Calculated properties

formula, space group, system, observed, theory, remark, result
MgZn4S5, I-4m2, -, -, DFT-PBEsol, -, bulk modulus B 74 GPa
Mo2CrS2Se4, P3m1, -3% biaxial strain in the (0001) plane, -, DFT-HSE06, not the ground state; doubtful, calculated minimum direct band gap 0.277 eV
PbRh2Y2Si, Imma, -, -, DFT-PBEsol, -, volume 21 Å³ per atom
ZrHf3CN3, Pm-3m, (110) in-plane biaxial strain of -0.8%, -, PET-OMat-S (machine-learned potential), -, lowest q = 0 optical phonon frequency ν_opt (minus sign if imaginary) 147.7 cm⁻¹
NiV, P21/m, -, -, DFT (LDA), -, "near-Fermi-level density of states (DOS, window half-width ≈ 0.2 eV) 1.194 states/eV per atom; Fermi-surface average of vF 2.583 10⁵ m/s"
MoTaS3Te, P3m1, -, -, rev-vdW-DF2, -, lowest q = 0 optical phonon frequency ν_opt (minus sign if imaginary) 22.56 cm⁻¹
SnNi3La2, P-6m2, at the lattice parameters of La2Ni3Ge, -, r²SCAN+SOC, -, "near-Fermi-level density of states (DOS, window half-width ≈ 0.2 eV) 0.742 states/eV per atom"
Li3YSc2S3Te3, P31m, +0.8% biaxial strain in the (10-10) plane, -, DFT-HSE06, -, lowest q = 0 optical phonon frequency ν_opt (minus sign if imaginary) 67.61 cm⁻¹
Sn2GeSi, P-4m2, "-1.5% (001) biaxial strain, out-of-plane dimension fixed", -, DFT-r2SCAN, -, energy difference ΔE with respect to the unstrained lattice 5.911 meV/atom; mean in-plane stress σ∥ (positive = tensile) -2.217 GPa
Bi2AlIn, P-4m2, -, -, DFT-PBEsol, -, volume 35 Å³ per atom
CuAu-ordered GaInP2, -, -, "Ga0.5In0.5P (alloy, F-43m): band gap 1.98 eV", DFT-PBEsol, -, calculated band gap Eg 0.9 eV
Ni3Ca2As, R-3m, at the lattice parameters of Ca2Rh3As, -, PBEsol+DMFT, -, largest long-lived d-shell local moment in the paramagnetic state 0.081 μB; largest instantaneous d-shell magnetic moment 0.944 μB; quasiparticle mass enhancement factor m*/mb 1.291